Simulation summary

PdPt₃S₄ [Fmmm] by r²SCAN -> shear sound speed (polycrystalline) 1.873 km/s, ΘD (elastic) 237.4 K
zinc orthosilicate phase II, neutral Si vacancy, supercell of 28 atoms by HSE03 -> calculated energy gap between occupied and unoccupied states 2.387 eV, total spin magnetic moment of the cell 4 μB, maximum site-projected spin moment 0.776 μB
Cu3Sn [P63/mmc], (10-10) surface, 9.7 Å film by GGA-PBE -> mean nearest-neighbor separation 2.589 Å, distance between the top and bottom atomic planes of the slab 8.193 Å, closest atom–atom distance 2.507 Å
rutile titanium(IV) oxide, (100)-oriented surface, 6.9-Å-thick slab by MACE-MPA-0 (machine-learned potential) -> surface energy σ 0.66 J/m^2 [measured: TiO2 (rutile, P42/mnm): mean surface energy 2.2 J/m² (anhydrous surface)]
MoSeTe [P6₃mc], sheet, 1 monolayer by PBE+D3(BJ) -> calculated band gap Eg 1.36 eV
ordered PbS₀.₈Se₀.₂ [I4/mmm], (100)-oriented surface, 6.3-Å-thick slab by vdW-DF-C09 -> WF 4.30 eV
GeMgO₆SiZn [R3], neutral Ge vacancy, supercell of 40 atoms by PBE+D3 -> total spin magnetic moment of the cell 4 μB, maximum site-projected spin moment 0.331 μB
Hf₄SSe₄Te₃ [P3m1], sheet, 2-layer by PBE+D3(BJ) (remark: doubtful) -> density of states within about 0.2 eV of the Fermi energy 0.141 states/eV per atom